Simulation summary

Hf3 N1 Ti1 (Pm3̄m, No. 221) by r²SCAN => formation energy -0.8 eV/atom
Ca1 Hf1 Rh4 Si4 (P4/mmm, No. 123) by r²SCAN => formation energy -1.0 eV/atom
Ce1 Ge1 Mn2 N1 (Cmcm, No. 63) by r²SCAN => formation energy -0.9 eV/atom
Co1 In1 La3 (P1, No. 1) by r²SCAN => formation energy -0.3 eV/atom
Fe2Sn (Pnma) by r²SCAN => formation energy 0.2 eV/atom
Al2 Au1 Ba1 Pd1 (P4/nmm, No. 129) by r²SCAN => formation energy -0.7 eV/atom
Ba2 F3 I1 (P3̄m1, No. 164) by r²SCAN => formation energy -3.7 eV/atom
Hf1 Mn1 Si2 (Pbam, No. 55) by r²SCAN => formation energy -0.6 eV/atom